Calculated properties

Q: What does r2SCAN, with independent particles give for La₃Rh₆Sb₅ (Pmmn, no. 59)?
A: The optical constant k of the film at 365 nm is 2.02 and the 365 nm refractive index (RI) of the film is 2.32.